Simulation summary

According to r2SCAN, molybdenum (Mo) [Im-3m, cubic] (compression ∥ [100], all other σ_ij = 0) has an E (small strain) of 406 GPa.
At the ωB97M-V//r²SCAN+rVV10 level, the ligand transfer F* + SiCl4 → Cl* + SiFCl3, which hands Cl to the added Al atom (originally bonded to 5 F; already with 2 Cl in place of as many F) on α-AlF3(01-12) decorated with a single added AlF3 unit (1.92 nm² supercell) (remark: r2SCAN+rVV10 missed its lab check on barriers; a higher saddle may lie on the way; other bonds change too; the barrier may be largely the molecule's release from another site; the product has a lower form) shows an effective barrier including desorption, defined as the largest rise from any state to a later state of 1.31 eV.
At the LC-ωPBE-D3(BJ)/SMD//B3LYP-D4 level, the cleavage of the Si-N bond in SiF3-NHSiH3 (Si3N4 cluster model) by aqueous F⁻ in the presence of NH4⁺ (explicit solvation by 3 extra waters, 1 molar etchant in preassociated form, associative channel) (remark: this method missed its lab check) shows a ΔG of the reactant complex vs. separated reactants (25 °C) of 18.6 kJ/mol, a ΔG of TS1 for Si-F bond formation at 25 °C with respect to the separate reactants of 20.7 kJ/mol, a relative free energy ΔG of the adduct IM1 at 25 °C (separated reactants taken as zero) of -28.9 kJ/mol, a Gibbs free energy of the second intermediate (adduct) relative to the separated reactants at 25 °C of 7.1 kJ/mol, a G_rel of the 3rd TS (H transfer, T = 25 °C, zero at separated reactants) of 5.1 kJ/mol and an Int3 adduct free energy vs. free reactants (25 °C) of -26.2 kJ/mol.
At the rev-vdW-DF2//r²SCAN+rVV10 level, Si(OEt)4 adsorbed on Si(100)-(2×1), with one F on each dimer atom (intact molecule, surface coverage 0.85 nm^-2) (remark: not checked against measurements; at best metastable, as a reacted form is lower in r2SCAN+rVV10) shows an adsorption energy (negative if bound) of -0.43 eV.
According to ωB97M-V/SMD//B3LYP-D4, aqueous Hf–N bond cleavage by H2O in Hf(OH)3-NH2 (oxidized Hf nitride surface cluster) (extra explicit H2O: 3, medium: pure water, reaction: hydrolysis) (remark: this method missed its lab check; the change with temperature is unreliable; the metal has fewer neighbors than in many solids, so may react far more easily than its film; the metal may hold too few waters; ωB97M-V's barriers on metals are below measured ones) has a ΔG‡ at 80 °C (maximum rise in G from the reactants or any prior minimum) of 56.3 kJ/mol, a log10(k_Eyring/s⁻¹) per bond at 80 °C in pure water of 4.5, a ΔG‡ at 160 °C (maximum rise in G from the reactants or any prior minimum) of 57.7 kJ/mol and a log10(k_Eyring/s⁻¹) per bond at 160 °C in pure water of 6.0.
At the r2SCAN level, an In atom (neighbours O at 2.14, 2.19, 2.20, 2.22, 2.31 and 2.34 Å; nearest metal In at 3.30 Å; 4.3 Å from the defect) at an O vacancy (charge +1; the missing O was bonded to 3 In and 1 Zn; nearest metals In at 1.9 Å, Zn at 2.2 Å, In at 2.3 Å, In at 2.4 Å and Ga at 3.3 Å) in a-InGaZnO (In:Ga:Zn = 2:1:1) (remark: a learned potential made the glass; this form is never the stable one in HSE06) shows a s-orbital spin population in the atom's PAW sphere of 0.003 electrons, a l = 1 projected spin population in the atom's PAW augmentation sphere of 0.003 electrons and a net spin of d character in the atom's projector augmented-wave sphere of 0.001 electrons.
According to HSE06 ΔSCF on r²SCAN geometries, an In atom (neighbours O at 2.06, 2.06 and 2.11 Å; H at 1.73 Å; nearest metal Zn at 3.17 Å; 1.73 Å from the defect) at an O vacancy holding two H (charge 0; as two H on metals; the missing O was bonded to 4 In; nearest metals In at 2.1 Å, In at 2.2 Å, In at 2.6 Å, In at 2.6 Å and In at 3.3 Å) in a-InGaZnO (In:Ga:Zn = 4:2:3) (remark: not checked against measurements; a learned potential made the glass) has a core-electron binding energy shift ΔCEBE of In 3d from the In mean in the defect-free film of 0.03 eV.
At the LDA level, a rutile TiO2 supercell (16 formula units) containing 1 oxygen vacancy and 2 Al substituting for Ti (lowest arrangement found, (100) film at -2% biaxial strain, space group Cm, the ideal rutile cell's axes) (remark: not checked against measurements; the rutile cell can't hold a distortion that may lower it) shows an a-axis length of 4.651 Å, a b-axis lattice constant of 4.446 Å, a c of 2.854 Å, a formula unit volume V_fu of 29.50 Å^3 and a maximum deviation from 90° of the angles between lattice vectors of 1.1 degrees.
According to ωB97M-V//ωB97X-D3(BJ), the polar dissociation of an isolated VO2(OH) molecule to VO(OH)⁺ and O⁻ by electron impact (remark: not checked against measurements; unsure, as CCSD(T) disagrees) has a reaction threshold energy from thermochemistry at 0 K of 11.95 eV.
At the DD-PBE0 level, F on O's site in amorphous In-Ga-Zn oxide (In:Ga:Zn = 5:1:6) (remark: a learned potential made the glass; not checked against measurements; the sites that gave a value needn't be typical) shows a standard deviation over sites of the reaction energy for filling the O vacancy from ½F2 (charge +2 when empty, +1 when filled, Fermi level at the CBM) of 0.41 eV.
At the rev-vdW-DF2 level, cyclo[C(CHCH3)CHCHCHCH]_ad + O_ad → cyclo[C(CHCH2)CHCHCHCH]_ad + OH_ad on the (10-11) surface of Ru (remark: not checked against measurements) shows a reaction energy at infinite separation of the adsorbed species of 0.16 eV.
According to ωB97M-V/SMD//B3LYP-D4, aqueous-phase Si–O bond scission in the SiO2 model cluster Si(OSiH3)2F-OSiH3 by H2O with the assistance of ethylenediamine (EDA) (3 extra explicit H2O, [etchant] = 1 M, associative pathway) (remark: this method missed its lab check) has an E_el(product complex) − E_el(separated reactants) of -61.9 kJ/mol.
At the r2SCAN level, a Zn atom (neighbours O at 1.84, 1.89 and 1.97 Å; nearest metal Zn at 2.80 Å; 2.35 Å from the defect) at an O vacancy (charge +2; the missing O was bonded to 2 In and 1 Zn; nearest metals In at 2.3 Å, Zn at 2.3 Å, In at 2.7 Å, Zn at 2.8 Å and Zn at 2.9 Å) in amorphous ternary oxide containing indium and zinc in a mole ratio of 1 to 3 (remark: such values missed their lab check; a learned potential made the glass) shows a ⁶⁷Zn C_Q of 52.9 MHz and an asymmetry parameter η of the electric field gradient tensor of 0.45.
At the LDA level, a bilayer of α-In2Se3-type Ga2S3 (fourfold side up) on α-In2Se3-type Ga2S3 (fourfold side down) sliding from AbBcA BcAaB to AbBcA CaBbC stacking (stacking written from the bottom layer up, anion sites capitalized) (remark: not checked against measurements; the LDA lacks long-range dispersion) shows an interlayer binding energy (in AbBcA BcAaB stacking) of 9.60 meV/Å².
According to r2SCAN, P substituting for Si at the (110) twin boundary in MnP-type NiSi (1.47 solute atoms per nm²) has a shortest phosphorus-nickel distance of 2.23 Å, a shortest phosphorus-silicon distance of 2.58 Å, a net Bader charge of the P solute atom of -0.42 e and a Δδ_n (normal expansion, relative to clean GB) of 0.00 Å.
According to scalar-relativistic MP2, the isolated neutral N–Si diatomic system (head-on impact, CM-frame energies, lowest electronic state obtained) (remark: not checked against measurements) has an apsis of the collision at 1000 eV of 0.3051 Å.